Calculated properties

## CaSn7 [#225]
r2SCAN results
CIELAB lightness L*: 94
a*: 0.00
CIELAB b*: 0.00
C*_ab: 0.00

## BaMo6Te6 [P-6]
r2SCAN+rVV10 results
CIELAB lightness L*: 71
a*: 1
CIELAB b*: -4
C*_ab: 4

## Mg3Ag12Ga [#123]
r2SCAN results
CIELAB lightness L*: 92
a*: 0.00
CIELAB b*: 19
C*_ab: 19

## TiVAl [#194]
r2SCAN results
CIELAB lightness L*: 81
a*: -1
CIELAB b*: 4
C*_ab: 5

## Fe6CoRh [#123]
r2SCAN results
CIELAB lightness L*: 81
a*: -1
CIELAB b*: 5
C*_ab: 5

## MgAg12In3 [#123]
r2SCAN results
CIELAB lightness L*: 92
a*: 2
CIELAB b*: 12
C*_ab: 12

## Ba3Pd4Sn4 [#71]
r2SCAN results
CIELAB lightness L*: 81
a*: -3
CIELAB b*: 16
C*_ab: 16

## Zr6N5 [#12]
r2SCAN results
CIELAB lightness L*: 87
a*: -1
CIELAB b*: 4
C*_ab: 4

## AgZnGa2 [#123]
r2SCAN results
CIELAB lightness L*: 92
a*: -2
CIELAB b*: -3
C*_ab: 4

## Ni6Pd2N [#225]
r2SCAN results
CIELAB lightness L*: 83
a*: 2
CIELAB b*: 2
C*_ab: 3

## La2PdGa4Al3 [P-4m2]
r2SCAN results
CIELAB lightness L*: 84
a*: 0.00
CIELAB b*: 6
C*_ab: 6

## Rb2TaPo3O12 [#166]
r2SCAN results
CIELAB lightness L*: 47
a*: 2
CIELAB b*: -6
C*_ab: 6

## Ni4AlSi [#26]
r2SCAN results
CIELAB lightness L*: 80
a*: 0.00
CIELAB b*: 10
C*_ab: 10

## C15 EuPt2
r2SCAN results
CIELAB lightness L*: 82
a*: 0.00
CIELAB b*: 3
C*_ab: 3

## Zr2VAl [#123]
r2SCAN results
CIELAB lightness L*: 79
a*: 0.00
CIELAB b*: -3
C*_ab: 3

## Zr2RhGa2 [#127]
r2SCAN results
CIELAB lightness L*: 77
a*: -3
CIELAB b*: -1
C*_ab: 3

## CaPdGa2Ge [#44]
r2SCAN results
CIELAB lightness L*: 77
a*: -3
CIELAB b*: -1
C*_ab: 3

## LaPdSn3 [#65]
r2SCAN results
CIELAB lightness L*: 78
a*: 2
CIELAB b*: 3
C*_ab: 3

## Ca3Rh2Si4 [#12]
r2SCAN results
CIELAB lightness L*: 73
a*: 1
CIELAB b*: 3
C*_ab: 3

## SrRh12Si6 [#166]
r2SCAN results
CIELAB lightness L*: 76
a*: 0.00
CIELAB b*: 3
C*_ab: 3

## TbNiGe3 [#65]
r2SCAN results
CIELAB lightness L*: 79
a*: 0.00
CIELAB b*: 4
C*_ab: 4

## ScCo4Si2 [#136]
r2SCAN results
CIELAB lightness L*: 83
a*: -3
CIELAB b*: 6
C*_ab: 7

## BaZr4Se8 [#166]
r2SCAN+rVV10 results
CIELAB lightness L*: 65
a*: -12
CIELAB b*: 16
C*_ab: 20

## Zr4SnC2Te [#187]
r2SCAN results
CIELAB lightness L*: 74
a*: -1
CIELAB b*: 4
C*_ab: 4